the SrMoO₃(001)/BaTiO₃(001)/SrRuO₃(001) stack, listed top to bottom, with both electrodes SrO-terminated and tetragonal P4mm BaTiO₃, short-circuited (17 cation planes thick, ending in TiO2, cubic perovskite SrRuO3 and cubic perovskite SrMoO3 strained to fit the film, abrupt single-domain model, polarized away from the top interface, at the interface that the polarization points away from) was studied in r2SCAN+rVV10 (remark: not checked against measurements), where its 2D density of Ti(film)···O(electrode) close contacts equals 6.4 per nm², its d_min(Ti_film–O_electrode) equals 2.04 Å, its avg. contact length, film Ti to electrode O equals 2.04 Å, its 2D density of O(film)···Sr(electrode) close contacts equals 25.4 per nm², its d_min(O_film–Sr_electrode) equals 2.64 Å and its avg. contact length, film O to electrode Sr equals 2.64 Å.